Simulation summary

Q: What does PBEsol give for Y2MoAl3 (R-3m)?
A: The density of states within about 0.2 eV of the Fermi level is 0.772 states/eV per atom, the shear modulus (Hill average) is 60.36 GPa, the Young's modulus (Hill average) is 150.5 GPa, the elastic constant C11 is 167.0 GPa, the elastic constant C12 is 53.76 GPa and the elastic constant C13 is 65.46 GPa.

Q: What does HSE06 give for AuIn₂SnBi (#156)?
A: The bulk modulus is 53 GPa.

Q: What does PBEsol give for CdAl₄P₄Te (#160) (remark: without LO-TO splitting)?
A: The top optical phonon is 438 cm-1.

Q: What does r2SCAN give for MgSbO₃ (#148)?
A: The volume is 12.3 Å³/atom.

Q: What does PBEsol give for Cs₂NaInI₄ (#10)?
A: The lowest optical phonon at the zone centre (negative if imaginary) is 19.23 cm⁻¹, the mean electronic relative permittivity is 3.792 and the long-wavelength refractive index (mean over directions) is 1.947.

Task: estimate the PBEsol result for SrAgI₆ (#2).
Answer: density 4.665 g/cm³, mean distance to the nearest neighbour 2.863 Å, lattice constant a 4.848 Å, lattice constant b 8.184 Å, lattice constant c 8.680 Å and mean distance from I to its nearest neighbour 2.809 Å

Task: estimate the r2SCAN result for Hf₃ZrTi₂N₆ (#123).
Answer: density of states within about 0.4 eV of the Fermi level 0.373 states/eV per atom

Q: What does PBEsol give for InAl₂PAs₂ (#44) (under 2 GPa pressure)?
A: The lowest optical phonon at the zone centre (negative if imaginary) is 71.54 cm⁻¹, the mean lattice thermal conductivity at 300 K is 22.22 W/(m K) and the mean lattice thermal conductivity at 300 K with a single isotope of each element is 22.26 W/(m K).

Q: What does PBEsol give for ordered Ta₀.₂Nb₀.₈N (#187)?
A: The lattice constant a is 2.933 Å, the lattice constant c is 14.30 Å, the density is 9.705 g/cm³ and the mean distance to the nearest neighbour is 2.214 Å.

Task: estimate the PBEsol+D3(BJ)-ATM result for ZnSnF₆ (#225).
Answer: shear modulus (Hill average) 33.11 GPa, Young's modulus (Hill average) 88.42 GPa, elastic constant C11 191.0 GPa, elastic constant C12 38.79 GPa and elastic constant C44 17.49 GPa

Q: What does r2SCAN give for CaCu (#63) (using the SrCu cell parameters) (remark: without LO-TO splitting)?
A: The top optical phonon is 179 cm-1.

Task: estimate the r2SCAN result for MoAu₅ (#12).
Answer: net moment 0.22 μB/atom